1. Sn$_4$Zn$_4$Ca$_3$Ba [Cm]: DFT (PBEsol) average nearest-neighbor distance around Ca (CN = 14) 3.392 angstrom, average nearest-neighbor distance around Ba (CN = 14) 3.499 angstrom